r²SCAN on r²SCAN+rVV10 cells gives HfAl2O5 (amorphous) (remark: a learned potential made the glass) a static dielectric constant of 13.56 and an electronic dielectric constant of 3.38.